[r²SCAN] PtAl₂ (space group No. 139) (remark: without LO-TO splitting): highest Γ-point phonon frequency = 442 cm^-1
[PBEsol+SOC] InGaS₂, 2D form (remark: doubtful): ionization potential = 6.5 eV
[vdW-DF-cx] ReSSe (space group No. 164), in the NbSSe lattice: density of states within about 0.2 eV of the Fermi energy = 1.131 states/eV per atom
[r²SCAN] LuTaO₄ (space group No. 119): reciprocal of the direction-averaged inverse hole effective mass = 2.550 m_e